According to DFT (PBEsol), La4GeP2Se [Cmmm] has a total-energy difference E − E(ordered P2/m) of 24.88 meV/atom.
At the SevenNet-0 (machine-learned potential) level, monoclinic Sc₃AlN₄ (scandium aluminum nitride) [P2₁/m, monoclinic] shows a total-energy difference E − E(ordered P2/m) of -21.30 meV/atom.
According to DFT (PBEsol), ScAgSn2Se4 [P-1] (P-1 order) has a total-energy difference E − E(ordered P2/m) of -22.32 meV/atom.
At the hybrid DFT (HSE06) level, triclinic SrCaSnGeSe₄ [P1̄, triclinic] shows a total-energy difference E − E(ordered P2/m) of -22.16 meV/atom.
At the MACE-MPA-0 (machine-learned potential) level, TiV2CrN4 [Imma] (Imma order with 46% unlike pairs) shows a total-energy difference E − E(ordered P2/m) of 0.053 meV/atom.
At the PET-OMAD-S (machine-learned potential) level, Cd2HfZrN4 [Imma] (Imma order with 46% unlike pairs) shows a total-energy difference E − E(ordered P2/m) of 3.538 meV/atom.
According to DFT (LDA), orthorhombic Ba₂SrCdTe₄ (barium strontium cadmium telluride) [Imma, orthorhombic] (Imma ordering, 46% unlike pairs) (remark: doubtful: it includes the strain energy of another functional's geometry) has a total-energy difference E − E(ordered P2/m) of 0.246 meV/atom.
At the HSE06+D3(BJ) level, InSbSe4 [P-1] (remark: doubtful: it includes the strain energy of another functional's geometry) shows a total-energy difference E − E(ordered P2/m) of -38.23 meV/atom.
At the rev-vdW-DF2 level, rhombohedral Ga₂SeS [R3m, rhombohedral] (R3m ordering, 33% unlike pairs) shows a total-energy difference E − E(ordered P2/m) of 5.892 meV/atom.
According to BEEF-vdW, orthorhombic Y₄AuAsSe₂ [Imma, orthorhombic] (remark: doubtful: it includes the strain energy of another functional's geometry) has a total-energy difference E − E(ordered P2/m) of 27.02 meV/atom.
According to DFT (PBEsol), orthorhombic SrMgSn₂Se₄ (strontium magnesium tin selenide) [Imma, orthorhombic] (Imma ordering, 62% unlike pairs) has a total-energy difference E − E(ordered P2/m) of -25.24 meV/atom.
At the optPBE-vdW level, orthorhombic Cr₂TaNbC₄ (chromium tantalum niobium carbide) [Imma, orthorhombic] (Imma ordering, 46% unlike pairs) (remark: doubtful: it includes the strain energy of another functional's geometry) shows a total-energy difference E − E(ordered P2/m) of 14.21 meV/atom.
According to optPBE-vdW, Mg3Y2Lu2Co2 [C2/m] (C2/m order with 75% unlike pairs) (remark: doubtful: it includes the strain energy of another functional's geometry) has a total-energy difference E − E(ordered P2/m) of -7.947 meV/atom.
At the vdW-DF-cx level, La4GeAsSe2 [Imma] (Imma order with 46% unlike pairs) (remark: doubtful: it includes the strain energy of another functional's geometry) shows a total-energy difference E − E(ordered P2/m) of 0.074 meV/atom.
According to DFT (r2SCAN), Sr4PSbICl [P-1] (P-1 order) has a total-energy difference E − E(ordered P2/m) of -4.013 meV/atom.
According to vdW-DF3-opt1, HfZrB [C2/m] (remark: doubtful: it includes the strain energy of another functional's geometry) has a total-energy difference E − E(ordered P2/m) of -1.623 meV/atom.
According to HISS, monoclinic MgCdScN (magnesium cadmium scandium nitride) [Pm, monoclinic] (Pm ordering, 33% unlike pairs) (remark: doubtful: it includes the strain energy of another functional's geometry) has a total-energy difference E − E(ordered P2/m) of -8.878 meV/atom.
According to TM, LiYI4 [P-1] (remark: doubtful: it includes the strain energy of another functional's geometry) has a total-energy difference E − E(ordered P2/m) of -5.481 meV/atom.
According to BLYP, triclinic Li₂YScTe₄ (lithium yttrium scandium telluride) [P1̄, triclinic] (remark: doubtful: it includes the strain energy of another functional's geometry) has a total-energy difference E − E(ordered P2/m) of 55.81 meV/atom.
According to HSE06+D3(BJ), monoclinic HfZr₂PtSe₈ (hafnium zirconium platinum selenide) [C2/m, monoclinic] (remark: doubtful: it includes the strain energy of another functional's geometry) has a total-energy difference E − E(ordered P2/m) of 39.83 meV/atom.
According to vdW-DF3-opt2, triclinic Ba₄TeSI₂ [P1̄, triclinic] (remark: doubtful: it includes the strain energy of another functional's geometry) has a total-energy difference E − E(ordered P2/m) of 19.56 meV/atom.
At the PET-OMAD-S (machine-learned potential) level, orthorhombic Y₄SiGeTe₂ [Cmmm, orthorhombic] shows a total-energy difference E − E(ordered P2/m) of 84.97 meV/atom.
According to DFT (PBEsol), La4Ge2SSe [Imma] (Imma order with 46% unlike pairs) has a total-energy difference E − E(ordered P2/m) of -0.262 meV/atom.
At the SevenNet-l3i5 (machine-learned potential) level, monoclinic intermetallic Ni₂GaSnAl [Cm, monoclinic] shows a total-energy difference E − E(ordered P2/m) of -4.230 meV/atom.